P substituting for Se (site 1 of 3) in La8Ge3Se5 (space group R-3m) (1 in 10) was studied in SevenNet-l3i5 (machine-learned potential), where its substitution energy equals 0.79 eV.
Within rev-vdW-DF2, the In_Zn defect in pyrite-type ZnO2 (substituted fraction x = 1/16) (remark: doubtful: it includes the strain energy of another functional's geometry) is found to have a substitution energy of 0.10 eV.
The Zr_W defect (next to 8 W) in W5V3 (space group #229) (substituted fraction x = 1/20) was studied in PET-OMat-S (machine-learned potential), where its substitution energy equals 1.38 eV.
The Ge_Sb defect in Ga2Zr5Sb (space group #69) (substituted fraction x = 1/4) was studied in r²SCAN, where its substitution energy equals 0.39 eV.
Within r2SCAN+D4, the I_Te defect in TlKTe2 (space group #140) (substituted fraction x = 1/16) (remark: doubtful) is found to have a substitution energy of -0.88 eV.
Within r²SCAN, Si substituting for Al in PdAl (space group P213) (1 in 16) (remark: doubtful) is found to have a substitution energy of 0.59 eV.
The Hf_Yb defect (3-fold site) in CdCu2Yb5 (space group #69) (substituted fraction x = 1/20) was studied in GGA-PBEsol (remark: doubtful), where its substitution energy equals 1.13 eV.
Within r²SCAN, the Fe_Ni defect in NiGe (space group #129) (substituted fraction x = 1/16) is found to have a substitution energy of 0.85 eV.
Within HSE, the Ge_Al defect in AlHf3N2 (space group #194) (substituted fraction x = 1/8) is found to have a substitution energy of -0.23 eV.
The Si_Cd defect in zinc-blende CdS (space group #216) (substituted fraction x = 1/16) was studied in GGA-PBEsol, where its substitution energy equals 2.21 eV.
The Zn_In defect in InZr4N2 (space group #63) (substituted fraction x = 1/4) was studied in r2SCAN+D3(BJ)-ATM (remark: doubtful: it includes the strain energy of another functional's geometry), where its substitution energy equals -0.22 eV.
The Se_S defect (site 5 of 6) in SnNbZrS6 (space group #156) (substituted fraction x = 1/24) was studied in PET-OMAD-S (machine-learned potential) (remark: doubtful: it includes the strain energy of another functional's geometry), where its substitution energy equals 0.27 eV.
Cr substituting for Mo (site 2 of 4) in VMo7 (space group P4/mmm) (1 in 28) was studied in GGA-PBEsol, where its substitution energy equals 0.32 eV.
The Cr_Ga defect in GaMo2C MAX phase (substituted fraction x = 1/8) was studied in r²SCAN, where its substitution energy equals 1.23 eV.
The As_Ga defect in GaNb2C MAX phase (space group #194) (substituted fraction x = 1/8) was studied in rMS-RPBEl (remark: doubtful: it includes the strain energy of another functional's geometry), where its substitution energy equals 0.11 eV.
The Sn_Si defect (6-fold site) in Ni3Si4 (space group #166) (substituted fraction x = 1/16) was studied in r²SCAN, where its substitution energy equals 0.39 eV.
Within r²SCAN, Ag substituting for Pt (next to 3 Al and 6 Hf) in HfPtAl (space group P-62m) (1 in 9) (remark: doubtful: it includes the strain energy of another functional's geometry) is found to have a substitution energy of 2.65 eV.
Within r²SCAN, the Pb_Ag defect in L12 AgPt3 (substituted fraction x = 1/8) is found to have a substitution energy of -0.02 eV.
Within r²SCAN, the Pb_Zr defect (site 1 of 3) in Zr5HfN6 (space group #187) (substituted fraction x = 1/20) is found to have a substitution energy of 7.10 eV.
Cl substituting for S (next to 1 Hg and 3 Zn) in HgZnSSe (space group Cm) (1 in 9) was studied in r²SCAN (remark: doubtful), where its substitution energy equals 0.48 eV.
The As_P defect in CuAg2PS4 (space group #82) (substituted fraction x = 1/4) was studied in vdW-DF2, where its substitution energy equals 0.63 eV.
The S_N defect in WTiN (space group #109) (substituted fraction x = 1/10) was studied in r2SCAN+rVV10, where its substitution energy equals 2.88 eV.
Within r2SCAN+rVV10, Al substituting for Zn in Ti3Zn2O (space group P4132) (1 in 8) is found to have a substitution energy of -0.53 eV.
Within r²SCAN, Pb substituting for In (next to 2 As and 2 P) in In2Ga5P6As (space group P1) (1 in 4) is found to have a substitution energy of 1.79 eV.
Within r2SCAN+rVV10, As substituting for Mo in 2H-MoTe2 (space group P63/mmc) (1 in 8) is found to have a substitution energy of 3.08 eV.
Within PET-OMat-S (machine-learned potential), the Au_Al defect (site 4 of 4) in Al8Mo3 (space group #12) (substituted fraction x = 1/24) is found to have a substitution energy of 1.15 eV.
Within r²SCAN, Si substituting for Ga in InGa2AlP4 (space group P-42m) (1 in 8) is found to have a substitution energy of 1.79 eV.
Co substituting for Bi in tetragonal scheelite BiVO4 (space group I41/a) (1 in 4) was studied in r²SCAN, where its substitution energy equals 2.72 eV.
Within GGA-PBEsol, Ge substituting for Cu in chalcopyrite CuGaTe2 (space group I-42d) (1 in 16) (remark: doubtful) is found to have a substitution energy of 1.81 eV.
Within GGA-PBEsol, the Ge_Sn defect in SnZrHf (space group #129) (substituted fraction x = 1/8) is found to have a substitution energy of -0.55 eV.
Within GGA-PBEsol, the Ge_Al defect in AlPd2Nb (space group #123) (substituted fraction x = 1/8) is found to have a substitution energy of 1.27 eV.
Within PET-OMat-S+D3(BJ) (machine-learned potential), the Sn_In defect in InPO4 (space group #141) (substituted fraction x = 1/6) is found to have a substitution energy of 1.16 eV.